r2SCAN meta-GGA gives Y/H co-substituted polar orthorhombic HfO2, Y at 3.12% of the cation sublattice and H at 1.56% of the anion sublattice (stress-free, one quasi-random Hf31YO63H cell) (remark: not checked against measurements) an isotropic aggregate bulk modulus, (K_V + K_R)/2 of 219 GPa and an isotropic aggregate shear modulus, (G_V + G_R)/2 of 115 GPa.
optB88-vdW//rev-vdW-DF2 predicts that Ru(Me-amd)(CO) adsorbed on Ru(10-15) precovered with 11.8 O per nm² (1.35 nm² cell, Me-amd: N,N'-dimethylacetamidinate) (remark: the same calculation in rev-vdW-DF2 missed its lab check on clean surfaces; the search may have missed a lower arrangement of the layer) has a formation energy E_f with respect to solid ruthenium and gaseous CH4, NH3, H2O and H2 of 5.25 eV.
r2SCAN meta-GGA gives one impact of a neutral 25 eV Xe atom on (2×1)-O phase on Mo(110), with half a monolayer of O in threefold hollow sites (incident along the normal, on a line that passes 0.97 Å from Mo 0.1 Å below the top and 1.70 Å from Mo at the top, slab at 0 K) (remark: not checked against measurements; one trajectory, not a mean) an energy of the relaxed post-impact slab and all outgoing species at rest, relative to the initial slab plus the isolated projectile of 0.58 eV.
r2SCAN meta-GGA gives Al at a substitutional site next to a Li interstitial defect in diamond-cubic germanium (at the measured lattice, charge 0, C3v symmetry, local vibrational mode: the 4th highest of 4, shared by the defect's Al and Li) an angle between ⟨111⟩ and the displacement of the defect Li atom of 2 °.